Simulation summary

Q: What does PET-OMat-S (machine-learned potential) give for an intermetallic ScHfCu2(110) slab (P4/mmm) (6.8 Å thick film)?
A: The E_surf is 1.41 J m⁻².

Task: estimate the GGA-PBE result for a C2SiTi(11-20) slab (R3m) (7.9 Å thick film) (remark: doubtful: it includes the strain energy of another functional's geometry).
Answer: E_surf 2.03 J m⁻²